DFT results

Within r2SCAN+rVV10, the MgSc2Sn2 (100) surface (P4/mbm) (slab thickness = 3.7 Å) is found to have a density of states within about 0.2 eV of the Fermi energy of 1.164 states/eV per atom.
A neutral rhodium-on-zirconium antisite defect (RhZr) in MgZrRhNi (F-43m) (32-atom host supercell) was studied in PBEsol, where its density of states within about 0.4 eV of the Fermi energy equals 0.681 states/eV per atom.
Ta2Fe3Co (P6_3/mmc) was studied in HSE03, where its calculated energy gap equals 0.00 eV.
Within LDA, the FeRh2Pt (100) surface (I-4m2) (slab thickness = 7.6 Å) is found to have a work function Φ of 5.32 eV.
the Sc2InN3 (010) surface (Pmmn) (slab thickness = 9.1 Å) was studied in BEEF-vdW, where its electron affinity equals 3.00 eV.
Within PBEsol+DMFT, HfTiGe (Fmmm) is found to have a calculated energy gap of 0.00 eV.
Within PBEsol, the SrSnS2 (100) surface (Pmn2_1) (slab thickness = 8.3 Å) is found to have a calculated energy gap of 1.26 eV.
Within SCAN+rVV10, GaAl2P3 (P31m) (remark: doubtful: it includes the strain energy of another functional's geometry) is found to have a heat of formation of -0.63 eV atom⁻¹.
A neutral magnesium vacancy defect (VMg) in Mg2Pt3Si (R-3m) (24-site supercell, all Δμ = 0 relative to the elemental phases) was studied in rSCAN (remark: doubtful: it includes the strain energy of another functional's geometry), where its defect formation enthalpy ΔHf equals 1.84 eV.
Within BEEF-vdW, the Mg2Y3Au3Zn (010) surface (Amm2) (slab thickness = 19.5 Å) is found to have a work function Φ of 3.54 eV.
A (111) film of Ag3ZnIn8 (about 11 Å thick) was studied in HSE06, where its calculated energy gap equals 0.00 eV.
TaNb3W3Mo (R3m) was studied in r²SCAN, where its density of states within about 0.4 eV of the Fermi energy equals 0.716 states/eV per atom.
Within HSE06, a neutral Al-on-Ta antisite (site 4 of 4) in Zr2Ta2AlC3 (P3m1) (48-atom cell, from the pure elements) (remark: doubtful: it includes the strain energy of another functional's geometry) is found to have a defect formation enthalpy ΔHf of 2.78 eV.
The (100) surface of LaAuO3 (P21/m) (3.8 Å film) was studied in r2SCAN+rVV10, where its VBM depth below vacuum equals 4.28 eV.
Within PBEsol, Ga substituting for Co (next to 6 Co, 2 Ni and 4 Pd) in Co3PdNi4 (Pmm2) (1 in 12) is found to have a density of states within about 0.4 eV of the Fermi energy of 1.198 states/eV per atom, a spin polarization near the Fermi level of -62.82 %, a cell spin magnetic moment of 29.1 Bohr magnetons and a largest local spin magnetic moment μ_spin of 1.789 Bohr magnetons.
Within HSEsol, the MgCu5 (100) surface (C2/m) (slab thickness = 11.6 Å) is found to have a calculated energy gap of 0.00 eV.
Within PBEsol, a neutral In vacancy (site 2 of 3) in In3GaAlSb5 (Imm2) (30-atom cell, from the pure elements) is found to have a defect formation enthalpy ΔHf of 2.22 eV.
MnCr2GeSe6 (R3) was studied in r²SCAN, where its density of states within about 0.4 eV of the Fermi energy equals 0.345 states/eV per atom, its spin polarization near the Fermi level equals 39.07 % and its largest local spin magnetic moment μ_spin equals 4.020 Bohr magnetons.
A neutral Hf-on-Pd antisite (site 4 of 4) in Hf2Pd9Sn (P4/mmm) (24-atom cell) was studied in r²SCAN, where its density of states within about 0.4 eV of the Fermi energy equals 0.337 states/eV per atom.
Within r²SCAN, a neutral La-on-Ca antisite in CaLaRh2 (P4/mmm) (32-atom cell) is found to have an average outward relaxation of the first-neighbor shell around the defect of 0.011 Å and a maximum displacement of a host atom from its unrelaxed position of 0.083 Å.
Within HSE06, TaPd9In2 (I4/mmm) is found to have a calculated energy gap of 0.00 eV.
Pu4SO3F4 (I-42m) was studied in HSE06 (remark: doubtful: the result may have an error that comes from the set-up or the analysis), where its largest local spin magnetic moment μ_spin equals 4.322 Bohr magnetons.
Within r²SCAN, HfZr5C2P2 (Amm2) is found to have a volumetric mass density of 7.238 g/cm3, an avg. NN distance rNN of 2.363 Å, a unit cell dimension a of 8.623 Å, a b-axis length of 3.469 Å, a c of 11.05 Å and a mean bond length at the Zr site for 2-fold coordination of 2.320 Å.
The (100) surface of alpha-cristobalite GeO2 (P41212) (12.5 Å film) was studied in sX-LDA, where its electron affinity equals 4.76 eV.
Zr substituting for Y in YScPt (P31m) (1 in 9) was studied in OFR2 (remark: doubtful: it includes the strain energy of another functional's geometry), where its substitution energy equals 0.51 eV.
Within BEEF-vdW, the delafossite PdCoO2 (11-20) surface (R-3m) (slab thickness = 8.4 Å) is found to have a density of states within about 0.2 eV of the Fermi energy of 0.455 states/eV per atom, a spin polarization near the Fermi level of -25.24 % and a largest local spin magnetic moment μ_spin of 1.452 Bohr magnetons.
the Ti2CoIn (100) surface (C2/m) (slab thickness = 18.5 Å) was studied in HSE06, where its calculated energy gap equals 0.00 eV.
A chromium substitutional on vanadium (Cr_V) in VNi7 (Fm-3m) (1 of 4 replaced) was studied in r²SCAN (remark: doubtful), where its unit cell dimension a equals 7.008 Å, its doped-site bond distance d_avg, averaged over the 12 nearest neighbours equals 2.505 Å and its relative change in volume per atom equals 0.330 %.
Within HSE06, a neutral vanadium-on-tantalum antisite defect (site 1 of 2) in VTa2NbC4 (I-4m2) (32-atom host supercell) is found to have a density of states within about 0.4 eV of the Fermi energy of 0.320 states/eV per atom.
Within HSE06, the CaHgO2 (11-20) surface (R-3m) (slab thickness = 7.1 Å) is found to have a calculated smallest direct gap of 4.096 eV.
Within HISS+SOC, a (11-20) film of Mg2YAs2 (about 11 Å thick (on the ordered crystal's own axes), with Al for the outermost Mg) is found to have a density of states within about 0.2 eV of the Fermi energy of 0.185 states/eV per atom.
A neutral aluminum-on-silver antisite defect (AlAg) (next to 5 Ag and 7 Al) in Ag3Al5 (P2/m) (in the silver-rich limit, using a cell of 32 atoms) was studied in PET-OMAD-S (machine-learned potential), where its defect formation enthalpy ΔHf equals 0.52 eV.